Calculated properties

r²SCAN predicts that an O atom (bonded to 3 In and 1 Ga; 3.24 Å from the defect) at an O vacancy (charge +2; the missing O was bonded to 2 In and 2 Ga; nearest metals In at 2.1 Å, Ga at 2.2 Å, In at 2.2 Å, Ga at 2.5 Å and Ga at 3.7 Å) in amorphous In-Ga mixed oxide with a molar In-to-Ga ratio of 2:1 (remark: not checked against measurements; a learned potential made the glass; without the cell's charged background, about 0.2 eV higher per unit of positive charge; with the core hole its sign may differ) has an initial-state O 1s binding-energy shift (relative to its element's mean in the defect-free film) of 0.83 eV and an initial-state O 1s binding-energy shift (relative to the same atom without the defect) of 0.31 eV.
r²SCAN gives an O atom (neighbours Ga at 1.89 Å (which has 4 O), In at 2.08 Å (6 O), In at 2.12 Å (6 O); 3.74 Å from the defect) at interstitial H (charge -1; as H on metal; nearest metals Ga at 1.9 Å, Ga at 2.0 Å, In at 2.0 Å, Zn at 2.6 Å and In at 3.3 Å) in amorphous 2:3:1 indium-gallium-zinc oxide (remark: not checked against measurements; a learned potential made the glass; usually not the lowest form at this charge; without the cell's charged background, about 0.2 eV higher per unit of positive charge; with the core hole its sign may differ) an initial-state O 1s binding-energy shift (relative to its element's mean in the defect-free film) of 0.08 eV and an initial-state O 1s binding-energy shift (relative to the same atom without the defect) of -0.35 eV.
r²SCAN gives an O atom (bonded to 4 In; 3.00 Å from the defect) at an O vacancy holding one H (charge +1; as H on metal; the missing O was bonded to 4 In; nearest metals In at 2.0 Å, In at 2.4 Å, In at 2.5 Å, In at 2.6 Å and In at 3.4 Å) in amorphous In2O3 (remark: not checked against measurements; a learned potential made the glass; without the cell's charged background, about 0.2 eV higher per unit of positive charge; with the core hole its sign may differ) an initial-state O 1s binding-energy shift (relative to its element's mean in the defect-free film) of -0.03 eV and an initial-state O 1s binding-energy shift (relative to the same atom without the defect) of 0.01 eV.
r²SCAN gives an O atom (bonded to 1 In and 3 Zn; 2.98 Å from the defect) at an O vacancy (charge +2; the missing O was bonded to 1 In and 3 Zn; nearest metals Zn at 2.1 Å, Zn at 2.1 Å, In at 2.5 Å, Zn at 2.8 Å and In at 3.3 Å) in amorphous In-Zn mixed oxide with a molar In-to-Zn ratio of 1:3 (remark: not checked against measurements; a learned potential made the glass; without the cell's charged background, about 0.2 eV higher per unit of positive charge; with the core hole its sign may differ) an initial-state O 1s binding-energy shift (relative to its element's mean in the defect-free film) of 0.41 eV and an initial-state O 1s binding-energy shift (relative to the same atom without the defect) of 0.24 eV.
r²SCAN gives an O atom (bonded to 1 In and 2 Ga; 2.77 Å from the defect) at an O vacancy holding one H (charge -1; as H on metal; the missing O was bonded to 3 Ga; nearest metals Ga at 1.8 Å, Ga at 1.8 Å, Ga at 2.0 Å, Ga at 3.3 Å and Ga at 3.6 Å) in amorphous In-Ga mixed oxide with a molar In-to-Ga ratio of 1:5 (remark: not checked against measurements; a learned potential made the glass; metals trap two of the electrons, and in HSE06 such forms are almost never as stable as charge +1; without the cell's charged background, about 0.2 eV higher per unit of positive charge; with the core hole its sign may differ) an initial-state O 1s binding-energy shift (relative to its element's mean in the defect-free film) of -0.39 eV and an initial-state O 1s binding-energy shift (relative to the same atom without the defect) of -0.12 eV.
r²SCAN predicts that an O atom (bonded to 1 In, 2 Ga and 1 Zn; 2.80 Å from the defect) at an O vacancy holding one H (charge -1; as H on metal; the missing O was bonded to 2 Ga and 1 Zn; nearest metals Ga at 1.3 Å, Ga at 1.7 Å, Zn at 2.1 Å, Ga at 3.0 Å and Ga at 3.5 Å) in amorphous 1:4:1 indium-gallium-zinc oxide (remark: not checked against measurements; a learned potential made the glass; metals trap two of the electrons, and in HSE06 such forms are almost never as stable as charge +1; without the cell's charged background, about 0.2 eV higher per unit of positive charge; with the core hole its sign may differ) has an initial-state O 1s binding-energy shift (relative to its element's mean in the defect-free film) of 0.49 eV and an initial-state O 1s binding-energy shift (relative to the same atom without the defect) of 0.40 eV.
r²SCAN predicts that an O atom (bonded to 1 Ga and 2 Zn; 2.85 Å from the defect) at interstitial H (charge -1; as a hydroxyl; nearest metals Ga at 2.3 Å, Zn at 2.4 Å, Ga at 2.6 Å, Ga at 2.7 Å and Zn at 2.8 Å) in amorphous Ga-Zn oxide (Ga:Zn = 1:2) (remark: not checked against measurements; a learned potential made the glass; it may ionize in a larger cell; metals trap two of the electrons, and in HSE06 such forms are almost never as stable as charge +1; without the cell's charged background, about 0.2 eV higher per unit of positive charge; with the core hole its sign may differ) has an initial-state O 1s binding-energy shift (relative to its element's mean in the defect-free film) of -0.24 eV and an initial-state O 1s binding-energy shift (relative to the same atom without the defect) of -0.33 eV.
r²SCAN predicts that an O atom (bonded to 2 In and 1 Ga; 2.67 Å from the defect) at an O vacancy holding two H (charge 0; as two H on metals; the missing O was bonded to 1 In and 2 Ga; nearest metals Ga at 2.1 Å, In at 2.1 Å, Ga at 2.4 Å, Ga at 3.2 Å and In at 3.7 Å) in amorphous 3:2:1 indium-gallium-zinc oxide (remark: not checked against measurements; a learned potential made the glass; with the core hole its sign may differ) has an initial-state O 1s binding-energy shift (relative to its element's mean in the defect-free film) of -0.31 eV and an initial-state O 1s binding-energy shift (relative to the same atom without the defect) of 0.13 eV.
r²SCAN gives an O atom (bonded to 3 Ga and 1 Zn; 3.71 Å from the defect) at an O vacancy with one H 3.5 Å away (charge -1; as H on metal; the missing O was bonded to 2 Ga and 1 Zn; the metals nearest to the vacant site are Ga at 1.3 Å, Ga at 1.8 Å, Zn at 2.1 Å, Ga at 3.2 Å and Ga at 3.5 Å) in amorphous Ga-Zn mixed oxide with a molar Ga-to-Zn ratio of 2:1 (remark: not checked against measurements; a learned potential made the glass; metals trap two of the electrons; without the cell's charged background, about 0.2 eV higher per unit of positive charge; with the core hole its sign may differ) an initial-state O 1s binding-energy shift (relative to its element's mean in the defect-free film) of 0.25 eV and an initial-state O 1s binding-energy shift (relative to the same atom without the defect) of -0.17 eV.
r²SCAN predicts that an O atom (bonded to 3 In; 3.91 Å from the defect) at an O vacancy (charge +2; the missing O was bonded to 2 In and 2 Zn; nearest metals Zn at 2.1 Å, In at 2.2 Å, In at 2.4 Å, Zn at 3.1 Å and In at 3.8 Å) in amorphous 3:1:1 indium-gallium-zinc oxide (remark: not checked against measurements; a learned potential made the glass; without the cell's charged background, about 0.2 eV higher per unit of positive charge; with the core hole its sign may differ) has an initial-state O 1s binding-energy shift (relative to its element's mean in the defect-free film) of 0.09 eV and an initial-state O 1s binding-energy shift (relative to the same atom without the defect) of 0.15 eV.
r²SCAN gives an O atom (neighbours Zn at 1.89 Å (which has 4 O), Zn at 1.91 Å (5 O), In at 2.10 Å (6 O); 3.59 Å from the defect) at an O vacancy with one H 3.3 Å away (charge -1; as H on metal; the missing O was bonded to 3 In and 1 Zn; the metals nearest to the vacant site are In at 1.7 Å, In at 2.1 Å, In at 2.5 Å, In at 2.7 Å and Zn at 3.7 Å) in amorphous 3:1:2 indium-gallium-zinc oxide (remark: not checked against measurements; a learned potential made the glass; it may ionize in a larger cell; metals trap two of the electrons, and in HSE06 such forms are almost never as stable as charge +1; without the cell's charged background, about 0.2 eV higher per unit of positive charge; with the core hole its sign may differ) an initial-state O 1s binding-energy shift (relative to its element's mean in the defect-free film) of -0.74 eV and an initial-state O 1s binding-energy shift (relative to the same atom without the defect) of -0.30 eV.
r²SCAN gives an O atom (bonded to 3 In and 1 Ga; 2.71 Å from the defect) at an O vacancy holding two H (charge +2; as one H on metal and a hydroxyl; the missing O was bonded to 4 In; nearest metals In at 2.2 Å, In at 2.2 Å, In at 2.2 Å, In at 2.7 Å and In at 3.8 Å) in amorphous In-Ga mixed oxide with a molar In-to-Ga ratio of 3:1 (remark: not checked against measurements; a learned potential made the glass; without the cell's charged background, about 0.2 eV higher per unit of positive charge; with the core hole its sign may differ) an initial-state O 1s binding-energy shift (relative to its element's mean in the defect-free film) of 0.64 eV and an initial-state O 1s binding-energy shift (relative to the same atom without the defect) of 0.31 eV.
r²SCAN gives an O atom (bonded to 3 In and 1 Zn; 2.87 Å from the defect) (the lower in shift of 2 such) at interstitial H (charge -1; as H on metal; nearest metals In at 1.8 Å, In at 2.0 Å, Zn at 2.9 Å, Zn at 3.1 Å and In at 3.4 Å) in amorphous In-Zn mixed oxide with a molar In-to-Zn ratio of 2:1 (remark: not checked against measurements; a learned potential made the glass; usually not the lowest form at this charge; without the cell's charged background, about 0.2 eV higher per unit of positive charge; with the core hole its sign may differ) an initial-state O 1s binding-energy shift (relative to its element's mean in the defect-free film) of -0.32 eV and an initial-state O 1s binding-energy shift (relative to the same atom without the defect) of -0.44 eV.
r²SCAN gives an O atom (bonded to 1 In, 1 Ga and 1 Zn; 3.37 Å from the defect) at an O vacancy (charge +2; the missing O was bonded to 2 In and 1 Ga; nearest metals In at 2.0 Å, Ga at 2.1 Å, Ga at 2.5 Å, In at 2.7 Å and Ga at 3.3 Å) in a-InGaZnO₄ model prepared by cooling at 3 K/ps (remark: not checked against measurements; a learned potential made the glass; without the cell's charged background, about 0.2 eV higher per unit of positive charge; with the core hole its sign may differ) an initial-state O 1s binding-energy shift (relative to its element's mean in the defect-free film) of -0.35 eV and an initial-state O 1s binding-energy shift (relative to the same atom without the defect) of -0.06 eV.
r²SCAN predicts that an O atom (bonded to 2 In and 1 Ga; to 3 In without the defect; 2.54 Å from the defect) at an O vacancy holding one H (charge -1; as H on metal; the missing O was bonded to 1 In and 2 Ga; nearest metals Ga at 1.9 Å, Ga at 1.9 Å, Zn at 3.0 Å, Ga at 3.1 Å and Ga at 3.2 Å) in amorphous 1:2:1 indium-gallium-zinc oxide (remark: not checked against measurements; a learned potential made the glass; it may ionize in a larger cell; metals trap two of the electrons, and in HSE06 such forms are almost never as stable as charge +1; includes a lasting rearrangement of the glass; without the cell's charged background, about 0.2 eV higher per unit of positive charge; with the core hole its sign may differ) has an initial-state O 1s binding-energy shift (relative to its element's mean in the defect-free film) of -0.51 eV and an initial-state O 1s binding-energy shift (relative to the same atom without the defect) of 0.41 eV.
r²SCAN gives an O atom (bonded to 1 In, 1 Ga and 1 Zn; 3.22 Å from the defect) at interstitial H (charge -1; as H on metal; nearest metals Zn at 1.8 Å, In at 2.0 Å, Zn at 2.0 Å, Ga at 3.1 Å and Zn at 3.6 Å) in amorphous 1:3:2 indium-gallium-zinc oxide (remark: not checked against measurements; a learned potential made the glass; usually not the lowest form at this charge; includes a lasting rearrangement of the glass; without the cell's charged background, about 0.2 eV higher per unit of positive charge; with the core hole its sign may differ) an initial-state O 1s binding-energy shift (relative to its element's mean in the defect-free film) of -0.17 eV and an initial-state O 1s binding-energy shift (relative to the same atom without the defect) of -0.03 eV.